DFT results

Within r²SCAN+rVV10, 1T-VCl2 (space group P-3m1, No. 164) is found to have a net spin moment of 0.00 μB per atom.

AgAl(CO3)(OH)2 (space group Imma, No. 74) was studied in r²SCAN+rVV10, where its net spin moment equals 0.00 μB per atom.

Within r2SCAN meta-GGA, Zr5Si4 (space group P6_3/mcm, No. 193) is found to have a net spin moment of 0.00 μB per atom.

Within r2SCAN meta-GGA, ThZr2N (space group Cmmm, No. 65) is found to have a net spin moment of 0.00 μB per atom.

Within r2SCAN meta-GGA, HfCoSi (space group Pnma) is found to have a net spin moment of 0.27 μB per atom.

Within r2SCAN meta-GGA, HfMo2In2C2 (space group P63/mmc) (remark: the magnetic order is undecided) is found to have a net spin moment of 0.03 μB per atom.

Ca7Fe8BTe8O48 (space group P1, No. 1) was studied in r²SCAN+U (remark: the magnetic order is undecided), where its net spin moment equals 0.46 μB per atom.

Within r²SCAN+U, LiNiVO4 (space group P2/c, No. 13) is found to have a net spin moment of 0.00 μB per atom.